Calculated properties

Within r2SCAN+U, Ca1 F6 V1 (space group #2) is found to have an effective mass of electrons of 18.00 m_0.
C10H10O7 (space group P-1) was studied in r2SCAN+rVV10, where its effective mass of electrons equals 5.10 m_0.
As1 B1 F10 Sr1 (space group #62) was studied in DFT-r2SCAN, where its effective mass of electrons equals 1.30 m_0.
Mg2 Na2 P1 Sb1 (space group #99) was studied in DFT-r2SCAN, where its effective mass of electrons equals 0.32 m_0.
Within r2SCAN+rVV10, NaLiSn2Br6 (space group R3) is found to have an effective mass of electrons of 1.10 m_0.
Within DFT-r2SCAN, Hg1 P2 (space group #14) is found to have an effective mass of electrons of 0.22 m_0.
Within r2SCAN+U, MnP4O11 (space group P21/c) is found to have an effective mass of electrons of 0.56 m_0.
Br3 Zr1 (space group #193) was studied in r2SCAN+rVV10, where its effective mass of electrons equals 1.60 m_0.
Cl6 Li1 Tc1 Tl1 (space group #163) was studied in r2SCAN+rVV10, where its effective mass of electrons equals 8.10 m_0.
Fe1 O12 Pu3 Rb2 (space group #12) was studied in DFT-r2SCAN, where its effective mass of electrons equals 6.30 m_0.
As2 Cs3 Na2 Rb1 (space group #156) was studied in r2SCAN+rVV10, where its effective mass of electrons equals 0.19 m_0.
Within DFT-r2SCAN, GdScO3 (space group Pnma) is found to have an effective mass of electrons of 5.40 m_0.
Within r2SCAN+rVV10, Br6 Cs1 Sb1 (space group #12) is found to have an effective mass of electrons of 0.51 m_0.
Within DFT-r2SCAN, Fr2 O7 Sr1 Ta2 (space group #139) is found to have an effective mass of electrons of 0.48 m_0.
Ba4 Cl2 N4 W1 (space group #11) was studied in r2SCAN+rVV10, where its effective mass of electrons equals 0.79 m_0.
Br3 Cr1 Hg1 (space group #148) was studied in r2SCAN+U+rVV10, where its effective mass of electrons equals 4.00 m_0.
Within r2SCAN+rVV10, C₁₁H₁₂N₄ (space group #2) is found to have an effective mass of electrons of 3.90 m_0.
Within DFT-r2SCAN, TeO3 (space group P6322) is found to have an effective mass of electrons of 0.25 m_0.
Bi1 Br5 Cs2 (space group #62) was studied in r2SCAN+rVV10, where its effective mass of electrons equals 2.00 m_0.
Within r2SCAN+U, YCrO3 (space group Pnma) is found to have an effective mass of electrons of 1.30 m_0.
Within r2SCAN+rVV10, O3 Sn2 Sr1 (space group #54) is found to have an effective mass of electrons of 0.98 m_0.
Within DFT-r2SCAN, Ba2 Mg12 Si7 (space group #147) is found to have an effective mass of electrons of 0.52 m_0.
Ag1 Co1 Se2 (space group #160) was studied in DFT-r2SCAN, where its effective mass of electrons equals 0.35 m_0.
Within DFT-r2SCAN, Cr3 Na3 Se8 Si1 (space group #166) is found to have an effective mass of electrons of 0.57 m_0.